DFT results

FeNbO2F4 (space group P1) was studied in r2SCAN+U+rVV10, where its E_form equals -2.84 eV/atom.
Ba2MnAlN3 (space group P63mc) was studied in DFT (r2SCAN), where its E_form equals -0.79 eV/atom.
NaTaNb2N4 (space group Pmma, orthorhombic) was studied in DFT (r2SCAN), where its E_form equals -1.20 eV/atom.
Within r2SCAN+rVV10, Mg3AgSb3 (space group P3m1, trigonal) is found to have an E_form of -0.32 eV/atom.